compound	case	method	remark	energy relative to 1 perovskite BaZrO3 + 1 rock-salt BaO [meV per formula unit]
Ruddlesden-Popper Ba2ZrO4	stress-free	r2SCAN+rVV10	not checked against measurements	-142.9